Computed values

When half-Heusler NbRuSb in F-43m is calculated with DFT-r2SCAN, the square root of the per-axis mean-square displacement (MSD) of Nb at 298 K is 0.060 angstrom, the square root of the per-axis mean-square displacement (MSD) of Ru at 298 K is 0.059 angstrom and the square root of the per-axis mean-square displacement (MSD) of Sb at 298 K is 0.063 angstrom. When Y3ONS2 in C2/m is calculated with DFT-r2SCAN, the vibrational free energy at 50 K is 50 meV per atom, the vibrational free energy at 100 K is 48 meV per atom, the vibrational free energy at 200 K is 36 meV per atom, the vibrational free energy at 298 K is 15 meV per atom, the vibrational free energy at 600 K is -88 meV per atom and the vibrational free energy at 1000 K is -282 meV per atom.